Calculated properties

La3PtAg2In3 in P-62m by r²SCAN → formation energy per atom -0.69 eV/atom
Fe3Sn in Pm-3m by r²SCAN → ⟨V_Bader⟩(Fe) 12.7 Å^3, ⟨V_Bader⟩(Sn) 17.9 Å^3
NaCoGaF6 in P-31c by r2SCAN+U → energy above the ground-state hull 4 meV per atom, mass density 3.91 g/cm3
ZrTiZn6 in P-6m2 by r²SCAN → computed band gap 0.00 eV
MgRh4 in I4/m by r²SCAN → C16 -25.4 GPa
Ba2ZnSi3 in Fmmm by r²SCAN → wavelength at the reflectance minimum 700 nm, reflectance at the dip 30 %
Ag2ZnF4 in Pbam by r²SCAN → C11 166 GPa, C12 72.4 GPa, C13 73.0 GPa, C22 66.2 GPa, C23 45.0 GPa, C33 99.8 GPa
LaInGa in P3m1 by r²SCAN → CIE L* 74, a* -1, CIELAB b* -1, C*_ab 1